B3LYP predicts that CsNa2TaTeSe3 [Cm] has a calculated band gap of 2.93 eV.

r²SCAN predicts that TiRuPt2Si5 [P3m1] (+1.5% uniaxial strain along [0001], other dimensions held) has a calculated band gap of 0.00 eV.